Computed values

PBEsol run on CsPbBr2I (P4/mmm), +1.6% biaxial strain in the (100) plane finished: calculated minimum direct energy gap = 1.304 eV